First-principles data

Mn4O5(OH)3 (space group Pm); r2SCAN+U; maximum local magnetic moment 3.31 μB; μ0M 0.00 T; energy gain of the FM state over the most stable alternative spin configuration -21 meV per magnetic atom
BiSbSe4 (space group I41/acd, no. 142); r2SCAN+rVV10; ΔEf -0.1 eV per atom
Ca2SnPF3 (space group P63mc, no. 186); DFT-r2SCAN; calculated density 3.76 g/cm3; ΔE vs. competing phases 22 meV per atom; energy of cohesion 4.84 eV per atom
Ba2AlIO6 (space group Fm-3m, no. 225); DFT-HSE06; computed minimum vertical gap between the valence and conduction bands 3.22 eV
SrRu2S5 (space group C2/m, no. 12); DFT-r2SCAN; ΔEf -0.8 eV per atom
CaZrO (space group I41md); DFT-r2SCAN; net magnetization 0.0 Bohr magnetons per atom
CoTiMoS6 (space group Pm, no. 6); r2SCAN+rVV10; ΔEf -1.0 eV per atom
Fe2Ir3 (space group R-3m, no. 166); DFT-r2SCAN; ΔEf -0.1 eV per atom
ZrN2O5 (space group P2, no. 3); r2SCAN+rVV10; ΔEf -1.4 eV per atom
Pd8Si (space group C2/m, no. 12); DFT-r2SCAN; ΔEf -0.3 eV per atom
Co2ClF3 (space group P2/m, no. 10); r2SCAN+U+rVV10; computed minimum vertical gap between the valence and conduction bands 3.16 eV
InVO4 (space group P-1); DFT-HSE06; computed energy band gap 3.5 eV
SrCa2RuH8 (space group P-3m1); DFT-r2SCAN; elastic shear modulus 30 GPa; E 71 GPa
SrMn3O4 (space group Cm, no. 8); r2SCAN+U; calculated density 4.79 g/cm3; ΔE vs. competing phases 31 meV per atom
RbF (space group Pm-3m), (221) surface; DFT-r2SCAN; E_surf 0.3 J/m2
YCr2SiC (space group Cmcm, no. 63); DFT-r2SCAN; ΔEf -0.4 eV per atom